According to DFT (PBEsol), hexagonal Ta$_{6}$CN$_{5}$ [P$\bar{6}$m2, No. 187] has a B$_{0}$ of 352 GPa.
At the HSE06+D3 level, beta-GaS [P63/mmc] (+1.2% shear strain between [1-100] and [0001]) shows a lowest zone-centre optic mode frequency (negative when imaginary) of 22.47 cm⁻¹.
At the hybrid DFT (HSE06) level, trigonal TaMoSe$_{2}$Te$_{2}$ [P3m1, No. 156] (+0.8% isotropic strain within the (0001) plane) shows a computed electronic band gap of 0.00 eV.
According to hybrid DFT (HSE06), Na2Ga2SSe3 [C2] has a lowest zone-centre optic mode frequency (negative when imaginary) of 62.95 cm⁻¹.
According to hybrid DFT (HSE06), rhombohedral Pb$_{3}$SnO$_{6}$ [R$\bar{3}$, No. 148] ([11$\bar{2}$0] axis strained by +2%, remaining dimensions unchanged) has a computed electronic band gap of 1.56 eV.
At the DFT (PBEsol) level, monoclinic Co$_{2}$PdNi$_{2}$ [C2/m, No. 12] shows a net magnetic moment μ of 1.02 Bohr magnetons per atom.
According to PET-MAD-S 1.6 (machine-learned potential), tetragonal CuPd$_{2}$In$_{3}$ [P4/mmm, No. 123] (remark: without LO-TO splitting) has a highest phonon wavenumber at q = 0 (without LO–TO splitting) of 159 cm⁻¹.
According to DFT (r2SCAN), cubic cadmium hexafluorozirconate (CdZrF$_{6}$) [Fm$\bar{3}$m, No. 225] has a density ρ of 3.480 g/cm³, a mean nearest-neighbor separation of 2.039 Å, a lattice parameter a of 8.464 Å and a ⟨d⟩ from the Zr site to its 6 NNs of 2.013 Å.
According to PBEsol+DMFT, orthorhombic Ti$_{2}$WAu [Ama2, No. 40] has a largest persistent d-electron local moment in the paramagnet of 0.135 μ_B, a largest unscreened (instantaneous) d-shell local moment of 1.635 μ_B and a quasiparticle mass enhancement of 1.112.
According to OFR2, 3R-niobium disulfide (+0.5% isotropic strain within the (0001) plane) has a near-Fermi-level density of states (DOS, window half-width ≈ 0.2 eV) of 0.978 states/eV per atom and an average v$_{F}$ of 2.081 10⁵ m/s.
At the DFT (r2SCAN) level, rhombohedral Ga$_{2}$Al$_{2}$P$_{3}$Sb [R3m, No. 160] (shear strain of +6.75% between the [0001] and [1$\bar{1}$00] directions) shows a ΔE vs. the undeformed cell of 13.42 meV/atom and a tangential stress of 2.889 GPa.
At the DFT (r2SCAN) level, tetragonal RbMgTlF$_{4}$ [I4mm, No. 107] ((001) in-plane biaxial strain of +2.4%, no out-of-plane cell relaxation) shows a lowest zone-centre optic mode frequency (negative when imaginary) of 42.73 cm⁻¹, a direction-averaged optical dielectric constant of 2.549, an orientationally averaged refractive index in the long-wavelength limit of 1.597 and a signed birefringence (n$_{ε}$ − n$_{ω}$) of -0.050.
At the DFT (r2SCAN) level, orthorhombic Al$_{3}$AsSb$_{2}$ [Imm2, No. 44] (under 6 GPa) (remark: without LO-TO splitting) shows a highest phonon wavenumber at q = 0 (without LO–TO splitting) of 386 cm⁻¹.
According to DFT (PBEsol), triclinic Ba$_{2}$CaB$_{2}$Te$_{2}$Se$_{4}$ [P$\bar{1}$, No. 2] has a harmonic mean of the directional hole effective masses of 0.519 m0.
At the rev-vdW-DF2 level, orthorhombic Mg$_{5}$Au$_{3}$ [Cmmm, No. 65] (remark: doubtful: it includes the strain energy of another functional's geometry) shows a heat of formation of -0.51 eV per atom.
According to PET-OMAD-S (machine-learned potential), orthorhombic CdSnPAs [I2$_{1}$2$_{1}$2$_{1}$, No. 24] has a B$_{0}$ of 58 GPa.